Simulation summary

[mTASK] Mg5Y in R32, (10-10) face, 6.4 Å film: calculated band-gap energy = 0.00 eV
[LDA] Cr2Ti, (10-10) film, about 8 Å thick, with Mn for the outermost Cr: near-Fermi-level density of states (DOS, window half-width ≈ 0.2 eV) = 1.150 states/eV per atom, DOS spin polarization near EF = 0.28 %, max. atomic spin moment ms = 2.742 Bohr magnetons
[r2SCAN+D3(BJ)] MoS2Se2Ti in P3m1, Cl_S center (next to 3 Ti), 1 in 8: a-axis lattice constant = 3.309 Å, length of lattice vector c = 12.56 Å, mean distance between the dopant and its 3 nearest neighbours = 2.515 Å, ΔV_atom/V_atom = 0.193 %
[GGA-PBEsol] Bi2Ca6Pd in P-62m, (10-10) face, 14.5 Å film: surface energy = 0.57 J m-2
[HSE] Al8Mo3 in C2/m, Si_Al center (site 2 of 4), 1 in 24: near-Fermi-level density of states (DOS, window half-width ≈ 0.4 eV) = 0.129 states/eV per atom
[r2SCAN+D3(BJ)] h-gallium telluride, Pt_Te center, 1 in 16: substitutional energy = 1.54 eV
[r²SCAN] C2SiZr3 in P63/mmc, Ge_Si center, 1 in 8: near-Fermi-level density of states (DOS, window half-width ≈ 0.4 eV) = 0.279 states/eV per atom
[GGA-PBEsol] TiAg2Cu3Al4 in Cm, Cd substituting for Ag (13-fold site), 1 in 6: near-Fermi-level density of states (DOS, window half-width ≈ 0.4 eV) = 0.512 states/eV per atom